First-principles data

Calculations on a Zn atom (bonded to 3 O; to 4 O without the defect; 3.83 Å from the defect) at an O vacancy (charge 0; the missing O was bonded to 1 In and 2 Zn; nearest metals Zn at 1.6 Å, In at 1.8 Å, Zn at 2.1 Å, Zn at 3.8 Å and In at 4.0 Å) in amorphous InGaZnO4 of low density (5.24 g/cm³) with LAK on r²SCAN geometries (remark: such values missed their lab check; a learned potential made the glass) yield a ⁶⁷Zn C_Q of 55.3 MHz.